Simulation summary

Within DFT (r2SCAN), AgYTe2 in P-421m is found to have a formation energy per atom of -1.09 eV atom⁻¹.

Within r2SCAN+U+rVV10, KCr(C2O4)2·2H2O in C2/m, no. 12 is found to have a formation energy per atom of -1.43 eV atom⁻¹.

Within DFT (r2SCAN), CaLiH3 in Pm-3m, no. 221 is found to have an electronic dielectric permittivity εel (r2SCAN meta-GGA) of 4.66.

ordered Na0.5Li0.5TaS2 in P-3m1, no. 164 was studied in DFT (r2SCAN), where its shear elastic modulus equals 61.5 GPa and its Young's modulus (Y) equals 150 GPa.

Within DFT (r2SCAN), Bi2Ag3LiO6 in P6_322, no. 182 is found to have a total magnetic moment per atom of 0.00 μB/atom.

AuTlTe in Pmma, no. 51 was studied in rev-vdW-DF2, where its total magnetic moment per atom equals 0.00 μB/atom.

Within hybrid DFT (HSE06), InZnYO4 in R3m, no. 160 is found to have a total magnetic moment per atom of 0.00 μB/atom.

Within r2SCAN+U, MoAlBeO4 in Pnma, no. 62 is found to have a mass density of 4.87 g/cm3 and an energy above the lowest-energy combination of other phases of -15 meV per atom.